substitutional P on the Si site with added H near the SiO$_2$/4H-SiC{0001} interface, 3.2 Å into the 4H-SiC from interface 1, the Si face, (0001), of 4H-SiC against SiO2; r²SCAN (remark: one site in one model; shallow levels aren't counted; the passivant doesn't stay bonded at the defect); stable charge state in the p-type limit (E$_F$ at the top of the 4H-SiC valence band): 2 e; thermodynamically stable charge state with the Fermi level at the 4H-SiC CBM: 0.00 e